Calculated properties

rs-Al0.67Sc0.33N with 12.5% Ti and 4.17% charge-compensating vacancies on the cation sites, stress-free, Al24Sc16Ti6N48 SQS supercell, one configuration
functional: LDA
remark: not checked against measurements
cell parameter a: 4.200 Å

SiH2I2(ads) on Si-terminated TiSi2(111), C54 phase
functional: optB88-vdW//rev-vdW-DF2
remark: the same calculation in rev-vdW-DF2 missed its lab check; a pose with a barely broken bond is lower; some starts fell apart, so it may be short-lived
chemisorption or physisorption energy (negative if bound): -0.58 eV
formation energy relative to HI(g), SiH4(g) and H2(g): -1.95 eV

encounter complex in the gas-phase silyl-transfer reaction between MoBr4 and SiH4 yielding Mo(SiH3)Br3 and HBr, total spin 1
functional: ωB97X-D3(BJ)
length of the Mo–Br bond that is cleaved in the reaction: 2.38 Å
Mayer bond order for the molybdenum–bromine bond that undergoes cleavage in the reaction: 1.16
length of the H–Si bond that is cleaved in the reaction: 1.51 Å
Mayer bond order for the hydrogen–silicon bond that undergoes cleavage in the reaction: 0.68
d(Mo–Si) for the bond formed by the reaction: 3.16 Å
MBO(Mo–Si) for the bond formed during the reaction: 0.19

TeO2Br → TeO2 + Br (gas phase)
functional: B2GP-PLYP-D3(BJ)//ωB97X-D3(BJ)
remark: not checked against measurements
bond dissociation energy D_0: 0.51 eV

loss of one H atom from adsorbed CH2N to the Rh(111) surface, leaving HCN* and H*
functional: r2SCAN+rVV10//rev-vdW-DF2
remark: not checked against measurements; the slab's lower magnetic state isn't used
energy of reaction with all species adsorbed separately: 0.07 eV

electron-impact ion-pair formation from gas-phase ZrCl4 giving ZrCl3⁺ and Cl⁻
functional: CCSD(T)//ωB97X-D3(BJ)
remark: not checked against measurements
thermodynamic threshold (T = 0 K): 9.24 eV

wurtzite AlN, Mo at an interstitial site (Mo_i), 1e20 neutral defects per cm³ at 300 K, in the relaxation time approximation
functional: HSE06 (partly with r2SCAN force constants) + T-matrix and Boltzmann transport
remark: the same calculation in r2SCAN missed its lab check; from a small supercell, whose images affect the defect strongly
phonon frequency f_50 at 50% of the accumulated κph: 3.1 THz
phonon mean free path (MFP) at which cumulative κ reaches 50% of the total: 410 nm

ferroelectric LiNbO3, Mo on the Li site (Mo_Li)
functional: r2SCAN with HSE06 band edges
remark: less sure for a partly filled d or f shell; a charge may not be stable; the host's gap is unsure
triple donor level (3+/2+) above Ev: 3.21 eV
triple donor level (3+/2+) below Ec: 1.82 eV

LaIr2Ge2 (space group P4/nmm), DFT-r2SCAN optimised crystal structure
functional: LAK + Boltzmann transport with a constant mean free path
remark: the same calculation in r2SCAN missed its lab check; a component's sign depends on the scattering that is assumed; so anisotropic that a polycrystal's value can lie far from the mean
ordinary Hall coefficient R0 at 295 K in a weak field parallel to a (negative for electron-like carriers): 4.89 ×10⁻¹⁰ m³/C
low-field ordinary Hall coefficient RH at 295 K for B ∥ c: 0.594 ×10⁻¹⁰ m³/C
ordinary Hall coefficient R0 in the weak-field limit at 295 K, averaged over directions (negative for electron-like carriers): 3.46 ×10⁻¹⁰ m³/C

EtSH adsorbed on bare TiN(111), ending in Ti, coverage 1.08 per nm², reacted: split into C2H2 (on Ti), S (on Ti) and 4 × H (on Ti), 3 C-H, 1 S-C and 1 S-H bonds opened
functional: r2SCAN+rVV10
remark: this method missed its lab check; the slab's magnetism is unchecked; the slab's magnetism is probably much exaggerated; other products may be lower
energy of reactive adsorption from the gas phase, negative for exothermic adsorption: -10.44 eV

free pair of neutral niobium and cadmium atoms, in the lowest electronic state located
functional: scalar-relativistic r2SCAN
energy of the second-lowest electron configuration found relative to the lowest at r = 2.4 Å: 0.15 eV
energy of the second-lowest electron configuration found relative to the lowest at r = 2.6 Å: 0.04 eV

tetragonal (P42/nmc) HfO2 with Ca on 6.25% of the cation sites and compensating vacancies on 3.12% of the O sites, clamped to the polar phase's (001) plane at +2% biaxial strain, in its own lowest orientation, one quasi-random Hf30Ca2O62 cell
functional: LDA
remark: not checked against measurements; the tetragonal cell is distorted, and is tetragonal only on average
calculated energy gap (counting any defect levels): 4.19 eV

rock salt Al0.75Sc0.25N with Gd on 2.08% of the cation sites, stress-free, one quasi-random Al35Sc12GdN48 cell
functional: HSE06 on r2SCAN+rVV10 geometries
remark: not checked against measurements; 4f levels left out
ΔEv relative to wurtzite (anion alignment): 1.29 eV
E_CBM − E_CBM(wurtzite), aligned at the anions: -0.88 eV

a-SiN:H ([H] = 20 at.%, cell composition Si44N62H26), reaction Si-N + NH3 → Si-NH2 + H-N of one molecule with one Si-N bond, minimum over the sampled bonds of this type
functional: rev-vdW-DF2 on r2SCAN+rVV10 geometries
remark: the same calculation in r2SCAN+rVV10 missed its lab check on reaction energies; the glass is a bond-switching model; includes a lasting rearrangement of the glass
reaction energy ΔE referenced to the isolated molecule and the bare glass, negative if favorable: -0.75 eV

a-InGaZnO4 at a low density of 5.53 g/cm³, Zn atom (neighbours O at 1.82, 1.93 and 2.02 Å; nearest metal Zn at 2.54 Å; 3.91 Å from the defect) at an O vacancy holding one H (charge 0; as H on metal; the missing O was bonded to 3 In and 1 Ga; nearest metals Ga at 1.9 Å, In at 2.6 Å, In at 2.6 Å, In at 3.2 Å and Ga at 3.2 Å)
functional: r²SCAN
remark: a learned potential made the glass; this form is never the stable one in HSE06
s-orbital spin population in the atom's PAW sphere: 0.026 electrons
p-orbital spin population in the atom's PAW sphere: 0.051 electrons
local d spin magnetization in the PAW sphere: 0.026 electrons

ZnTe (space group F-43m), perfect screw dislocation, Burgers vector 1/2⟨110⟩, line along ⟨110⟩, lowest core structure found, dipole array with cores 21 Å apart
functional: r²SCAN
remark: the same calculation in HSE06 missed its lab check
highest occupied level relative to the bulk VBM (bulk band gap 1.8 eV): 0.12 eV
LUMO energy above the bulk valence-band edge, with a bulk bandgap of 1.8 eV: 1.68 eV

non-crystalline Si3N4 with 4.3 surface NH2 and 4.3 surface NH per square nanometer, reaction MoOF4 → MoOF3* + F*, supercell area 1.16 nm², p_gas = 10 Pa
functional: transition-state theory on r2SCAN+rVV10
remark: this method missed its lab check on sticking probabilities; an electron probably moves on adsorption; its edge-sharing tetrahedra may be unusually reactive; one patch of a glass that a learned potential made; other bonds change too; the product can fall back, so it assumes a further step that takes 1 s; the slab has a lower form; with estimated vibrations
log10 of the net rate per site in s⁻¹ at 150 °C, for this reaction in the absence of competing ones: 0.0
log10 of the net rate per site in s⁻¹ at 250 °C, for this reaction in the absence of competing ones: 2.4
log10 of the net rate per site in s⁻¹ at 350 °C, for this reaction in the absence of competing ones: 2.6
log10 of the net rate per site in s⁻¹ at 450 °C, for this reaction in the absence of competing ones: 1.1

gaseous Ru(CO)4(PMe3), name: tetracarbonyl(trimethylphosphine)ruthenium
functional: B2GP-PLYP-D3(BJ)//ωB97X-D3(BJ)
remark: not checked against measurements; the ion is at best metastable; a dipole-bound anion wouldn't show in this basis
adiabatic electron affinity (EA_a): -0.04 eV

H interstitial in amorphous In-Ga-Zn-O (In:Ga:Zn = 2:1:3), site average
functional: DD-PBE0
remark: a learned potential made the glass; not checked against measurements
Ec − E(+1/-1) (q = -1: hydride only): -0.67 eV

SiC (space group P63mc), O on C's site at the Si core of the basal 90° Shockley partial, 4H polytype, Burgers vector 1/3⟨1-100⟩, line along ⟨11-20⟩, glide plane (0001), core structure: glide set, with the double-period reconstruction, one defect per 12.3 Å of line
functional: HSE06 on r2SCAN geometries
remark: not checked against measurements
most stable charge state at the dislocation core with the Fermi level at mid-gap: 0.00 e
most stable charge state in the bulk with the Fermi level at mid-gap: 2 e
(+2/0) transition level above the bulk valence band maximum for the defect at the dislocation core: 1.56 eV
charge transition level ε(+2/+1) in the bulk, relative to the VBM: 2.12 eV
charge transition level ε(+1/0) in the bulk, relative to the VBM: 2.33 eV

clean Mo(110) surface, one impact of a neutral 5 eV F atom, normal incidence, aimed 0.1 Å from the topmost Mo atom, impact parameters 0.10 Å to top-layer Mo and 1.47 Å to Mo lying 2.1 Å below the top, slab temperature 0 K, at maximum force on the projectile
functional: r²SCAN
remark: not checked against measurements; one trajectory, not a mean
E_pot − E_pot(slab at rest, projectile at ∞): 4.09 eV

amorphous In-Ga-Zn oxide (In:Ga:Zn = 1:3:2), O atom (bonded to 3 In and 1 Zn; 3.98 Å from the defect) at an O vacancy holding two H (charge 0; as two H on metals; the missing O was bonded to 1 In, 1 Ga and 2 Zn; nearest metals Zn at 1.7 Å, Ga at 1.9 Å, Zn at 2.3 Å, In at 2.4 Å and Zn at 3.5 Å)
functional: LAK on r2SCAN geometries
remark: such values missed their lab check; a learned potential made the glass
oxygen-17 quadrupolar coupling C_Q: 1.54 MHz

gas-phase reaction P(iPr)3 → PH(iPr)2 + propene
functional: PBE0-D3(BJ)
imaginary frequency of the transition state (absolute value): 987 cm⁻¹
interatomic distance between carbon and hydrogen in the transition state, for the bond that breaks: 1.958 Å
interatomic distance between phosphorus and carbon in the transition state, for the bond that breaks: 1.812 Å
length of the incipient P-H bond at the first-order saddle point: 1.455 Å

*CH2NH → *CHNH + *H on Mo3Si(110) (Si-terminated)
functional: r2SCAN+rVV10//rev-vdW-DF2
remark: the same calculation in rev-vdW-DF2 missed its lab check
Ea from the adsorbed reactant: 0.91 eV
ETS − E(gas-phase reactant): -0.87 eV